LAK on r2SCAN geometries gives a Zn atom (bonded to 4 O; 3.31 Å from the defect) at an O vacancy (charge 0; the missing O was bonded to 2 In, 1 Ga and 1 Zn; nearest metals In at 2.1 Å, Zn at 2.2 Å, In at 2.3 Å, Ga at 2.4 Å and Zn at 3.3 Å) in amorphous-phase InGaZnO₄ (remark: such values missed their lab check; a learned potential made the glass) a ⁶⁷Zn quadrupole coupling C_Q (eQV_zz/h) of 21.9 MHz.